Calculated properties

- layered hexagonal Al0.75Sc0.25N with Hf donors on 18.8% of the cation sublattice and compensating metal-site vacancies on 6.25% of it, flat layers imposed, zero external stress, random alloy modelled by one Al24Sc12Hf9N48 SQS: r2SCAN+rVV10 effective coordination number of Al 4.2, mean bond length of Al 1.962 Å, effective coordination number of Hf 4.7, mean bond length of Hf 2.090 Å, effective coordination number of Sc 4.7, mean bond length of Sc 2.118 Å
- boron-doped Al0.75Sc0.25N, hexagonal BN-like polymorph with planarity enforced, 8.33% cation-site doping, wz (0001) in-plane lattice, ε∥ = 0%, 1 SQS, Al32Sc12B4N48: r2SCAN+rVV10 effective coordination number of Al 3.6, mean bond length of Al 1.865 Å, effective coordination number of B 2.9, mean bond length of B 1.509 Å, effective coordination number of Sc 4.3, mean bond length of Sc 2.063 Å
- monoclinic (P21/c) HfO2 with Al on 12.5% of the cation sites, Ti on 6.25% of the cation sites and compensating vacancies on 3.12% of the O sites, stress-free, one quasi-random Hf26Al4Ti2O62 cell: r2SCAN+rVV10 effective coordination number of Al 5.0, mean bond length of Al 1.893 Å, effective coordination number of Hf 6.4, mean bond length of Hf 2.110 Å, effective coordination number of Ti 5.5, mean bond length of Ti 1.964 Å
- wurtzite Al0.75Sc0.25N with C on 4.17% of the anion sites and O on 4.17% of the anion sites, stress-free, one quasi-random Al36Sc12C2N44O2 cell: r2SCAN+rVV10 effective coordination number of Al 4.0, mean bond length of Al 1.902 Å, effective coordination number of Sc 4.0, mean bond length of Sc 2.087 Å, effective coordination number of N 3.8, mean bond length of N 1.925 Å
- rock salt Al0.67Sc0.33N with In on 12.5% of the cation sites, stress-free, one quasi-random Al26Sc16In6N48 cell: r2SCAN+rVV10 effective coordination number of Al 5.7, mean bond length of Al 2.085 Å, effective coordination number of Sc 5.8, mean bond length of Sc 2.184 Å, effective coordination number of In 5.8, mean bond length of In 2.224 Å
- monoclinic (P21/c) Hf0.5Zr0.5O2 with Al on 3.12% and Y on 3.12% of cation sites and compensating vacancies on 1.56% of O sites, zero external stress, random alloy modelled by one Hf15Zr15AlYO63 SQS: r2SCAN+rVV10 effective coordination number of Al 4.9, mean bond length of Al 1.908 Å, effective coordination number of Hf 6.7, mean bond length of Hf 2.125 Å, effective coordination number of Zr 6.6, mean bond length of Zr 2.137 Å
- planar-constrained layered hexagonal phase of Al0.67Sc0.33N with 8.33% of the cations replaced by Be and 8.33% of the anions by O, zero external stress, random alloy modelled by one Al28Sc16Be4N44O4 SQS: r2SCAN+rVV10 effective coordination number of Al 4.4, mean bond length of Al 1.957 Å, effective coordination number of Sc 4.8, mean bond length of Sc 2.097 Å, effective coordination number of Be 3.2, mean bond length of Be 1.794 Å
- t-Hf0.5Zr0.5O2:Al (P42/nmc) with 18.8% Al on the cation sublattice and 4.69% charge-compensating V_O on the O sublattice, zero external stress, random alloy modelled by one Hf13Zr13Al6O61 SQS: r2SCAN+rVV10 (remark: the tetragonal cell is distorted, and is tetragonal only on average) effective coordination number of Al 4.7, mean bond length of Al 1.848 Å, effective coordination number of Hf 6.5, mean bond length of Hf 2.126 Å, effective coordination number of Zr 6.4, mean bond length of Zr 2.133 Å
- wurtzite AlN with 8.33% Ca and 8.33% Zr on the cation sublattice, film orientation (0001), -2% biaxial strain, Al40Ca4Zr4N48 simulation cell, one quasi-random structure: r2SCAN+rVV10 effective coordination number of Al 3.9, mean bond length of Al 1.885 Å, effective coordination number of Ca 4.0, mean bond length of Ca 2.231 Å, effective coordination number of Zr 4.1, mean bond length of Zr 2.055 Å
- NaCl-type AlN with Sc substituting 12.5% of the cations, zero external stress, random alloy modelled by one Al42Sc6N48 SQS: r2SCAN+rVV10 effective coordination number of Al 5.9, mean bond length of Al 2.037 Å, effective coordination number of Sc 6.0, mean bond length of Sc 2.133 Å, effective coordination number of N 5.9, mean bond length of N 2.047 Å
- (Al, Ta) co-doped rutile TiO2 with 1 Al and 1 Ta on Ti sites in 8 formula units, energetically most favorable arrangement found, stress-free monoclinic cell (Cm): r2SCAN+rVV10 (remark: not checked against measurements) effective coordination number of Al 6, largest displacement of Al from its ideal site 0.01 Å, mean bond length of Ta 1.975 Å, shortest bond of Ta 1.954 Å, effective coordination number of Ta 6, largest displacement of Ta from its ideal site 0.04 Å
- Mg/Ta co-substituted AlN in the layered hexagonal phase, kept flat, with cation-site fractions of 25% and 12.5%, respectively, wz (0001) in-plane lattice, ε∥ = +1%, 1 SQS, Al30Mg12Ta6N48: r2SCAN+rVV10 effective coordination number of Al 3.8, mean bond length of Al 1.876 Å, effective coordination number of Ta 4.3, mean bond length of Ta 1.963 Å, effective coordination number of Mg 4.2, mean bond length of Mg 2.004 Å
- rock salt AlN with Cr on 50% of the cation sites, stress-free, one quasi-random Al24Cr24N48 cell: r2SCAN+rVV10 (remark: an electronic state is unsure) effective coordination number of Al 6.0, mean bond length of Al 2.040 Å, effective coordination number of Cr 6.0, mean bond length of Cr 2.070 Å, effective coordination number of N 6.0, mean bond length of N 2.054 Å
- wurtzite AlN with 16.7% Ca and 16.7% Si on the cation sublattice, film orientation (0001), 0% biaxial strain, Al32Ca8Si8N48 simulation cell, one quasi-random structure: r2SCAN+rVV10 effective coordination number of Al 3.8, mean bond length of Al 1.893 Å, effective coordination number of Ca 4.0, mean bond length of Ca 2.254 Å, effective coordination number of Si 3.8, mean bond length of Si 1.772 Å
- polar Pca2₁ phase of Hf0.5Zr0.5O2 with 12.5 cat.% Al and 12.5 cat.% Nb, zero external stress, random alloy modelled by one Hf12Zr12Al4Nb4O64 SQS: r2SCAN+rVV10 effective coordination number of Al 5.4, mean bond length of Al 1.929 Å, effective coordination number of Hf 6.4, mean bond length of Hf 2.112 Å, effective coordination number of Zr 6.3, mean bond length of Zr 2.123 Å
- zincblende AlN with 27.1% Sc cation substitution, zero external stress, random alloy modelled by one Al35Sc13N48 SQS: r2SCAN+rVV10 effective coordination number of Al 4.0, mean bond length of Al 1.908 Å, effective coordination number of Sc 4.0, mean bond length of Sc 2.066 Å, effective coordination number of N 3.8, mean bond length of N 1.938 Å
- zinc-blende-structured AlN with 2.08 compensating cation vacancies per 100 cation sites and 2.08 compensating N vacancies per 100 N sites, fully relaxed Al47N47 supercell: r2SCAN+rVV10 effective coordination number of Al 3.9, mean bond length of Al 1.885 Å, effective coordination number of N 3.9, mean bond length of N 1.885 Å
- Ca/Ge co-substituted AlN in the layered hexagonal phase, kept flat, with cation-site fractions of 8.33% and 8.33%, respectively, zero external stress, random alloy modelled by one Al40Ca4Ge4N48 SQS: r2SCAN+rVV10 effective coordination number of Al 4.5, mean bond length of Al 1.956 Å, effective coordination number of Ca 4.9, mean bond length of Ca 2.207 Å, effective coordination number of Ge 4.8, mean bond length of Ge 1.950 Å
- w-AlN with 8.33% B on the cation sublattice, ordered as complete columns parallel to c, fully relaxed Al44B4N48 supercell: r2SCAN+rVV10 effective coordination number of Al 4.0, mean bond length of Al 1.884 Å, effective coordination number of B 4.0, mean bond length of B 1.648 Å, effective coordination number of N 3.8, mean bond length of N 1.849 Å
- rock salt Al0.75Sc0.25N with Y on 12.5% of the cation sites, stress-free, one quasi-random Al30Sc12Y6N48 cell: r2SCAN+rVV10 effective coordination number of Al 5.5, mean bond length of Al 2.070 Å, effective coordination number of Sc 5.7, mean bond length of Sc 2.184 Å, effective coordination number of Y 5.8, mean bond length of Y 2.280 Å
- wurtzite AlN with 4.17% Ca and 4.17% Si on the cation sublattice, zero external stress, random alloy modelled by one Al44Ca2Si2N48 SQS: r2SCAN+rVV10 effective coordination number of Al 4.0, mean bond length of Al 1.892 Å, effective coordination number of Ca 4.0, mean bond length of Ca 2.214 Å, effective coordination number of Si 4.0, mean bond length of Si 1.776 Å
- Pca2₁ HfO2 with 6.25% Al on cation sites and compensating vacancies on 1.56% of O sites, dopants filling adjacent cation planes perpendicular to the b axis in turn, fully relaxed Hf30Al2O63 supercell: r2SCAN+rVV10 effective coordination number of Al 5.2, mean bond length of Al 1.914 Å, effective coordination number of Hf 6.6, mean bond length of Hf 2.122 Å, effective coordination number of O 3.3, mean bond length of O 2.106 Å
- yttrium-doped Al0.67Sc0.33N, hexagonal BN-like polymorph with planarity enforced, 8.33% cation-site doping, zero external stress, random alloy modelled by one Al28Sc16Y4N48 SQS: r2SCAN+rVV10 effective coordination number of Al 4.4, mean bond length of Al 1.984 Å, effective coordination number of Sc 4.8, mean bond length of Sc 2.122 Å, effective coordination number of Y 4.9, mean bond length of Y 2.230 Å
- Al0.75Sc0.25N (wurtzite), La content 16.7% of cation sites, film orientation (0001), -2% biaxial strain, Al28Sc12La8N48 simulation cell, one quasi-random structure: r2SCAN+rVV10 effective coordination number of Al 3.9, mean bond length of Al 1.910 Å, effective coordination number of La 4.0, mean bond length of La 2.332 Å, effective coordination number of Sc 4.0, mean bond length of Sc 2.094 Å